First-principles data

Compound  System  Functional  Remark  Result
unsupported (110) nanosheet comprising 8 cationic layers of m-HfO<sub>2</sub> (P21/c)  3 HCl(ads) per side per cell, cell area 38 Å²  LDA on r²SCAN+rVV10 geometries  not checked against measurements; some molecules are loosely bound and turn easily; sensitive to the arrangement of H  magnitude of the vacuum-level step across the film 0.04 eV
a regular Si-Si bond near the interface of Si4O5N2 on Si(001)  1.0 Å into the Si from interface 1, total charge 0, reaction: among the atoms of Si-Si + HCl, a step that breaks Si-Si and Cl-H and forms Si-H, Si-Cl and Si-H  HISS  one path at one site in one model; not checked against measurements  ΔE = E<sub>final</sub> − E<sub>initial</sub> 0.30 eV
the reaction RuO(dmbd)* → Ru(dmbd)* + O* on Ru(0001)  dmbd: 2,3-dimethylbutadiene  r²SCAN+rVV10//rev-vdW-DF2  this method puts whole depositions too far uphill  surface reaction energy ΔE, each adsorbate in its own cell -0.63 eV
Al(CH3)2Cp adsorbed on Al-terminated θ-CuAl2(001)  -  RPBE//rev-vdW-DF2  the same calculation in rev-vdW-DF2 missed its lab check  formation energy (against Al(CH3)2Cp(g)) 0.44 eV; formation energy (reference species: Al(s), CH<sub>4</sub>(g), H<sub>2</sub>(g)) 8.25 eV